Calculations on CuCoS2 [P21/m] with PET-OMat-S (machine-learned potential) yield a shear modulus (VRH average) of 35.95 GPa, a Hill-averaged Young's modulus of 96.02 GPa, a maximum zone-centre vibrational frequency of the computational cell of 418.8 cm-1, a Hill-averaged Poisson ratio of 0.335, a polycrystalline longitudinal sound velocity of 5.500 km s⁻¹ and a v_t (polycrystal) of 2.737 km s⁻¹.
Calculations on HfAuCuZn [F-43m] with rMS-RPBEl yield a cell volume per atom of 15.9 Å³/atom.
Calculations on RhZn2In [I-4m2] with hybrid DFT (HSE06) yield an E_f of -0.38 eV per atom.
Calculations on HgBiOSe [C2] with r²SCAN0 yield a computed direct band gap of 3.012 eV.